With HSE06, we obtain for CaSeO4 (I41/amd) a calculated least direct gap of 5.84 eV and a calculated band gap with spin-orbit coupling of 5.85 eV.